α-cristobalite SiO2(101) with 4.9 single silanols per nm², C atom (in C4H11OSi; bonded to 3 H and Si; one of 2 alike) of the adsorbed product of the step O-H* + SiMe3(OEt) → O-SiMe2(OEt)* + CH4, coverage 0.61 per nm² | PBEsol ΔSCF on r2SCAN+rVV10 geometries (remark: its lab check passed, but had no case like this; the product may have lower forms) | BE(C 1s) relative to E_vac of the surface prior to adsorption (single-line experimental calibration) 290.14 eV
non-crystalline HfO2 carrying 6.7 OH per nm² of surface, C atom (bonded to 3 H and C) of intact adsorbed BuOH, coverage 0.84 per nm² | r2SCAN ΔSCF on r2SCAN+rVV10 geometries (remark: its lab check passed, but had no case like this; one small patch, and a learned potential made the glass) | BE(C 1s) relative to E_vac of the surface prior to adsorption (single-line experimental calibration) 289.55 eV
(2×2)-O_hcp/Ru(0001) at θ_O = 0.25, C atom (bonded to 2 H, C and Al; one of 3 alike) of intact adsorbed AlEt3, coverage 0.99 per nm² | r2SCAN ΔSCF on r2SCAN+rVV10 geometries (remark: its lab check passed, but had no case like this) | carbon 1s electron binding energy below the Fermi level after calibration against a single experimental peak 282.84 eV